Computed values

compound  symmetry  system  theory  lattice constant a [Å]  lattice constant c [Å]  density [g/cm³]  mean distance to the nearest neighbour [Å]  shortest distance from Cu to its first shell of neighbours [Å]  longest distance from Cu to its first shell of neighbours [Å]
tetragonal ZnCu₆Mg  P4/mmm  +1.6% (110) biaxial strain  r²SCAN  3.693  7.452  7.698  2.575  2.575  2.668